* the gas-phase dissociative electron attachment e⁻ + BH2(NMe2) → BH(NMe2)⁻ + H: r²SCAN-D4//ωB97X-D3(BJ) (remark: not checked against measurements) thermochemical threshold energy at 0 K 4.55 eV
* hydroxylated α-cristobalite SiO2(101) (single silanols, 4.9 OH/nm²), band of the skeletal bend at C bonded to Mo and O (mixed with the skeletal bend at Mo bonded to five C and O; the 2nd highest in wavenumber of 4 such; 3 modes per cell) at the reacting site after the step Mo(CO)6 → Mo(CO)5* + CO, 1.6 nm² supercell: r²SCAN+rVV10 (remark: such values missed their lab check in r2SCAN+rVV10; the product may have lower forms) harmonic wavenumber (intensity-weighted mean) 554 cm-1, harmonic wavenumber with D in place of H 554 cm-1
* the bcc W(110) / 3.5 B atoms per nm² / bcc W(110) junction, listed from the bottom up, close-packed rows parallel: PBEsol+SOC + Landauer transport (remark: the same calculation in r2SCAN missed its lab check on sharp joins of pure metals; an idealized interface) specific resistance 0.534 fΩ m², mean electron reflection probability 28.5 %, Landauer conductance per area 0.5338 ×10¹⁵ S/m²
* gas-phase reaction HN(CH3)2 + Si(O)(OSiH3)3 → CH3NHCH2 + Si(OH)(OSiH3)3, second reactant: a molecular model of a non-bridging oxygen, which is an Si-O radical; surface modeled: silica: ωB97X-D3(BJ) reaction entropy at 298 K and 1 bar 2.3 J/(mol K), zero-point contribution to the reaction enthalpy -5.4 kJ/mol
* BePd2 [I4/mmm]: RPBE (remark: not checked against measurements) squared Drude plasma energy (along a) 48.6 eV², squared Drude plasma energy (along c) 38.4 eV²
* F on O's site in amorphous In-Ga-Zn oxide (In:Ga:Zn = 5:1:6), charge +1, as a fluoride ion, with F bonded to Zn at 2.07 Å, In at 2.13 Å, In at 2.31 Å: r2SCAN (remark: a learned potential made the glass) highest harmonic wavenumber of the defect's atoms, with the host held 418 cm-1, Bader charge of that F -0.79 e
* an isolated pair of neutral Y and Tl atoms, lowest electronic state found, relative to the separate atoms: scalar-relativistic ωB97M-V (remark: not checked against measurements; lacks spin-orbit coupling, which matters here) interaction energy (1.8 Å apart) 12.82 eV, interaction energy (2 Å apart) 5.883 eV, interaction energy (2.2 Å apart) 2.288 eV, interaction energy (2.4 Å apart) 0.410 eV, interaction energy (2.6 Å apart) -0.480 eV
* single Ru atom on unsupported 1H-phase MoSe2 monolayer with one substitutional O at an upper-face Se site: RPBE on r²SCAN+rVV10 geometries (remark: not checked against measurements; a trap on the path costs more to leave; from below, a trap on the path costs more to leave; assumes that the spin changes freely) barrier to pass through the sheet from where it lands (from above) 0.94 eV, barrier to pass through the sheet from where it lands (from below) 1.25 eV
* aqueous [Ga(C4H4O5)(H2O)3]⁺, octahedral, singlet, ligand bound by 1 alcohol OH and 2 carboxyl O, protonated at coordinated alcohol O; ligand, in any protonation state: L-malate: ωB97M-V/SMD//B3LYP-D4 with no outer waters lowest Wiberg bond order from Ga to the ligand's carboxyl O 0.46, highest Wiberg bond order from Ga to the ligand's carboxyl O 0.49, Wiberg bond order from Ga to the ligand's alcohol OH 0.33, lowest Wiberg bond order from Ga to water 0.38, highest Wiberg bond order from Ga to water 0.40
* dissociative (e,2e) reaction of gas-phase MoH2F3 leading to neutral MoH2F2 and the F⁺ ion: B2GP-PLYP-D3(BJ)//ωB97X-D3(BJ) (remark: not checked against measurements; a ground state's spin is unsure) thermochemical threshold energy at 0 K 21.71 eV
* Cl-terminated Si0.5Ge0.5(100)-(2×1) with one Cl per dimer atom, etch step (*Ge)2(*GeCl)SiCl → the surface without it + SiCl2(g) (SiCl2 leaving, with its neighbour's Cl), at the Si that starts bonded to Cl at 2.04, Ge at 2.38, Ge at 2.39 and Ge at 2.46 Å, whose 2.39 Å bond breaks, whose 2.38 Å bond breaks, whose 2.46 Å bond breaks, 1.22 nm² cell: r²SCAN+rVV10 (remark: for the first to leave a perfect terrace; one random arrangement of the alloy) change in the cell's outward dipole (after the step, with any gaseous product gone, from the surface before the step) 0.10 e Å
* h-BN [P63/mmc], vacancy of B next to a vacancy of N, at the measured lattice, charge -1, spin 1/2, about C2v symmetry, nucleus: N with 3 B at 1.43 to 1.47 Å, 2.49 Å from the atom with the most spin, mean of 2 alike: PBEsol on HSE06 geometries isotropic ¹⁴N hyperfine coupling a 7.29 MHz, axial ¹⁴N hyperfine coupling b (A∥ = a + 2b) 1.23 MHz, quadrupole coupling eQVzz/h of ¹⁴N -0.14 MHz, net spin on the atom (in its Voronoi cell) 0.019 electrons
* O vacancy with Mg in place of Hf beside it near the interface of amorphous HfO2 on amorphous In2O3, distance from interface 1 into the amorphous HfO2: 0.0 Å: HSE06 (remark: one site in one model; a metastable level; this method missed its lab check) transition level above valence band of amorphous In2O3 (+2/+1) 1.66 eV, transition level above valence band of amorphous In2O3 (+1/0) 1.10 eV
* reaction Ru(dmpd)2(g) + 3/2 CH3OH(g) → Ru(s) + 7 C2H4(g) + 3/2 CO(g), dmpd: 2,4-dimethylpentadienyl: RPBE//rev-vdW-DF2 (remark: this method missed its lab check, putting depositions too far uphill) electronic reaction energy 2.89 eV, reaction free energy with each gas at 1 bar (200 °C) -2.45 eV, reaction free energy with each gas at 1 bar (300 °C) -3.44 eV, reaction free energy with each gas at 1 bar (400 °C) -4.43 eV
* an isolated pair of neutral P and Pt atoms, lowest electronic state found, head-on collision, by centre-of-mass energy: scalar-relativistic PBE0 (remark: not checked against measurements; lacks spin-orbit coupling, which matters here) distance of closest approach (at 1 eV) 1.624 Å, distance of closest approach (at 3 eV) 1.570 Å, distance of closest approach (at 10 eV) 1.450 Å, distance of closest approach (at 30 eV) 1.277 Å, distance of closest approach (at 100 eV) 1.043 Å
* tetragonal (P42/nmc) Hf0.5Zr0.5O2 with Al on 6.25% of the cation sites and compensating vacancies on 1.56% of the O sites, clamped to the polar phase's (111) plane at -1% biaxial strain, in its own lowest orientation, one quasi-random Hf15Zr15Al2O63 cell: LDA (remark: not checked against measurements; the tetragonal cell is distorted, and is tetragonal only on average) mean optical permittivity 5.23
* gaseous Hf(OMe)4(NHMe2)⁺, doublet, in loosely held pieces, cation of: (dimethylamine)tetramethoxohafnium: ωB97X-D3(BJ) (remark: DFT may falsely share the charge between the ion's pieces) Hirshfeld charge on the Hf atom 0.90 e, Hirshfeld spin population on the Hf atom 0.00
* Al replacing Ga near the interface of an amorphous Al2O3 layer on amorphous InGaZnO4, distance from interface 1 into the amorphous InGaZnO4: 2.2 Å: r2SCAN (remark: one site in one model; includes a wider rearrangement of the stack; the same calculation in HSE06 missed its lab check) transition level above valence band of amorphous InGaZnO4 (+2/0) 0.44 eV
* clean TiN(100) vs. amorphous Si3N4 (4.3 NH2/nm², 4.3 NH/nm²), initial uptake of tricarbonyl(2,3-dimethylbutadiene)ruthenium after the inhibitor acetic acid (100 Pa; a layer with a one-molecule gap in each cell wherever it stays), precursor partial pressure 10 Pa: transition-state theory on r²SCAN+rVV10 (no better than guessing on published processes) (remark: this method missed its lab check on sticking probabilities; first steps on ideal surfaces, not a film's selectivity; one patch of a glass that a learned potential made; the limits are for a further step that takes 1 s or no time; the slab has a lower form; this approach missed its lab check on selectivity; uptake on Si3N4 is rough; uptake on TiN(100) may be too low) lower limit of log10 of the uptake rate on TiN(100) over that on Si3N4 (150 °C) -1.3, lower limit of log10 of the uptake rate on TiN(100) over that on Si3N4 (250 °C) -3.7, lower limit of log10 of the uptake rate on TiN(100) over that on Si3N4 (350 °C) -5.7, upper limit of log10 of the uptake rate on TiN(100) over that on Si3N4 (150 °C) 11.7, upper limit of log10 of the uptake rate on TiN(100) over that on Si3N4 (250 °C) 9.3, upper limit of log10 of the uptake rate on TiN(100) over that on Si3N4 (350 °C) 7.4
* gas-phase reaction Al(CH3O)(CH3)2 → Al(CH3O)(CH3) + CH3: a collision-limit estimate on PBE0-D3(BJ) with Lindemann falloff (remark: not checked against measurements) log10 of an upper bound on the rate constant in s⁻¹ (300 °C, in 100 Pa of N2) -12.4
* amorphous hydrogenated silicon carbonitride (a-SiCN:H) containing 39 at.% hydrogen (Si36N22C28H54 model), reaction Si-CH3 + H2O → Si-OH + CH4 of one molecule with one Si-CH3 bond, product geometry, one site chosen for a low TS energy (before reaction: bond length 1.86 Å, Si under attack bound to 3 N and 1 C, departing C bound to 3 H and 1 Si at 109°, 112° and 113° from the bond): r²SCAN+rVV10 (remark: the glass is a bond-switching model) distance from the attacked Si to the molecule's O 1.65 Å
* interstitial Zn in Si-rich a-SiN:H (13 at.% H), EF at midgap: r2SCAN (remark: not checked against measurements; the glass is a bond-switching model; no lower charge was tried) most stable charge state 0.00 e
* gaseous BF3(NCMe)⁻, doublet, anion of: (acetonitrile)trifluoroboron: ωB97X-D3(BJ) B-F distance (center to ligand) 1.411 Å, B-N distance 1.561 Å, smallest F-B-F angle 109 degrees, largest F-B-F angle 110 degrees, smallest F-B-N angle 108 degrees, largest F-B-N angle 112 degrees
* H2* → 2 H* on EtCp-precovered Ir(111) (1.2 EtCp/nm²), 1.61 nm² surface supercell: r²SCAN+rVV10//rev-vdW-DF2 (remark: not checked against measurements) reaction energy (each species adsorbed separately) -0.83 eV